DFT-HSE06 gives Ga2B4As3Sb3 (space group P3m1) (remark: doubtful: it includes the strain energy of another functional's geometry) a ΔE_f of 0.08 eV atom⁻¹. r²SCAN+D3(BJ) gives ZnIn3BiTe4 (space group P1) a calculated lowest direct band-gap energy E_dir of 0.972 eV. DFT-HSE06 gives ditantalum silicide (space group P-3m1) (remark: without LO-TO splitting) a maximum zone-center phonon frequency (no LO-TO splitting) of 437 1/cm. DFT-PBEsol gives Fr2RbBiH6 (space group Fm-3m) a volume per atom of 23.6 Å3/atom.